1. DyYS2Br2 (Pmm2): r2SCAN+rVV10 hole density-of-states effective mass 1.3 m₀, effective density of states for holes at T = 300 K 3.6e+19 cm⁻³, ΔE(VB1–VB2) 0.03 eV
2. Si2As2O7 (P-1): r2SCAN+rVV10 hole density-of-states effective mass 9.1 m₀, effective density of states for holes at T = 300 K 6.9e+20 cm⁻³, ΔE(VB1–VB2) 0.01 eV
3. C4H10CuN2O4 (C2/m): r2SCAN+rVV10 hole density-of-states effective mass 10 m₀, effective density of states for holes at T = 300 K 8.3e+20 cm⁻³, spacing between the uppermost valence band and the next one of like spin 0.00 eV
4. LiHgAsCl6 (C2): r2SCAN+rVV10 hole density-of-states effective mass 5.0 m₀, effective density of states for holes at T = 300 K 2.8e+20 cm⁻³, ΔE(VB1–VB2) 0.53 eV
5. AgSbP2S6 (P-1): r2SCAN+rVV10 hole density-of-states effective mass 3.2 m₀, effective density of states for holes at T = 300 K 1.5e+20 cm⁻³, ΔE(VB1–VB2) 0.34 eV
6. Bi2InS4F (C2/m): r²SCAN hole density-of-states effective mass 2.6 m₀, effective density of states for holes at T = 300 K 1e+20 cm⁻³, ΔE(VB1–VB2) 0.17 eV
7. HgAsS2 (C2): r2SCAN+rVV10 hole density-of-states effective mass 1.1 m₀, effective density of states for holes at T = 300 K 2.8e+19 cm⁻³, ΔE(VB1–VB2) 0.64 eV
8. BaSe2O5 (C2/c): r2SCAN+rVV10 hole density-of-states effective mass 3.2 m₀, effective density of states for holes at T = 300 K 1.4e+20 cm⁻³, ΔE(VB1–VB2) 0.38 eV
9. Mg3(PO4)2·8H2O (C2/m): r2SCAN+rVV10 hole density-of-states effective mass 12 m₀, effective density of states for holes at T = 300 K 9.9e+20 cm⁻³, ΔE(VB1–VB2) 0.00 eV
10. AuSbSe (Pca21): r2SCAN+rVV10 hole density-of-states effective mass 1.9 m₀, effective density of states for holes at T = 300 K 6.4e+19 cm⁻³, ΔE(VB1–VB2) 0.31 eV
11. AuSnF6 (P-1): r2SCAN+rVV10 hole density-of-states effective mass 12 m₀, effective density of states for holes at T = 300 K 1.1e+21 cm⁻³, spacing between the uppermost valence band and the next one of like spin 0.26 eV
12. CrO2F2 (P2_1/c): r2SCAN+rVV10 hole density-of-states effective mass 25 m₀, effective density of states for holes at T = 300 K 3.2e+21 cm⁻³, ΔE(VB1–VB2) 0.00 eV
13. NiRh2F12 (P-1): r2SCAN+U+rVV10 hole density-of-states effective mass 19 m₀, effective density of states for holes at T = 300 K 2.1e+21 cm⁻³, spacing between the uppermost valence band and the next one of like spin 0.00 eV
14. In2SiF6 (Fmmm): r2SCAN+rVV10 hole density-of-states effective mass 1.5 m₀, effective density of states for holes at T = 300 K 4.8e+19 cm⁻³, ΔE(VB1–VB2) 2.36 eV
15. HgN2F2 (C2/m): r2SCAN+rVV10 hole density-of-states effective mass 6.1 m₀, effective density of states for holes at T = 300 K 3.7e+20 cm⁻³, ΔE(VB1–VB2) 0.01 eV
16. C10H8Dy2N4O14S (C2/c): r2SCAN+rVV10 hole density-of-states effective mass 3.8 m₀, effective density of states for holes at T = 300 K 1.9e+20 cm⁻³, ΔE(VB1–VB2) 0.00 eV
17. Tl2CuCoO4 (Fddd): r2SCAN+U+rVV10 hole density-of-states effective mass 2.4 m₀, effective density of states for holes at T = 300 K 9.2e+19 cm⁻³, spacing between the uppermost valence band and the next one of like spin 0.16 eV
18. YSe2Cl2 (C2/m): r2SCAN+rVV10 hole density-of-states effective mass 4.8 m₀, effective density of states for holes at T = 300 K 2.7e+20 cm⁻³, ΔE(VB1–VB2) 0.65 eV
19. Na2PoO2(OH)4 (C2/c): r2SCAN+rVV10 hole density-of-states effective mass 18 m₀, effective density of states for holes at T = 300 K 1.9e+21 cm⁻³, ΔE(VB1–VB2) 0.00 eV
20. USn2Cl8 (C2/m): r2SCAN+rVV10 hole density-of-states effective mass 12 m₀, effective density of states for holes at T = 300 K 9.8e+20 cm⁻³, spacing between the uppermost valence band and the next one of like spin 0.08 eV
21. LiAgUTe3 (Cmcm): r2SCAN+rVV10 hole density-of-states effective mass 4.7 m₀, effective density of states for holes at T = 300 K 2.6e+20 cm⁻³, spacing between the uppermost valence band and the next one of like spin 0.00 eV
22. RbH2SBr (Pmma): r2SCAN+rVV10 hole density-of-states effective mass 3.4 m₀, effective density of states for holes at T = 300 K 1.6e+20 cm⁻³, ΔE(VB1–VB2) 0.00 eV
23. C16H20Mo6N6O22Zn (P-1): r2SCAN+rVV10 hole density-of-states effective mass 12 m₀, effective density of states for holes at T = 300 K 1.1e+21 cm⁻³, ΔE(VB1–VB2) 0.03 eV
24. PbVO3Cl (Pnma): r2SCAN+rVV10 hole density-of-states effective mass 5.9 m₀, effective density of states for holes at T = 300 K 3.6e+20 cm⁻³, ΔE(VB1–VB2) 0.00 eV